crystal  symmetry  method  remark  result
Pb3Be2S3Se2  #166  HISS  -  volume 21.1 Å³ per atom
TaGeSi  #123  optB88-vdW  doubtful: it includes the strain energy of another functional's geometry  formation energy -0.08 eV per atom
SnKAs  #156  GGA-PBEsol  -  hole mass (harmonic mean over directions) 0.331 m_e; shear modulus (Hill average) 15.66 GPa; Young's modulus (Hill average) 39.54 GPa; elastic constant C11 61.34 GPa; elastic constant C12 16.92 GPa
Mg4AsPN6  Cm  optPBE-vdW  -  formation energy -0.83 eV per atom